Simulation summary

* amorphous phase of Al<sub>3</sub>O<sub>3</sub>N, reaction Al-N + HCl → Al-Cl + H-N of one molecule with one Al-N bond, at one 1.84 Å bond picked as typical, with the attacked Al bonded to 1 O and 3 N, and the leaving N to 4 Al at angles of 102°, 107° and 118° to the bond, before the molecule comes: r2SCAN+rVV10 (remark: a learned potential made the glass) net charge on the attacked Al by Bader partitioning 2.41 e, Bader charge of the leaving nitrogen -2.35 e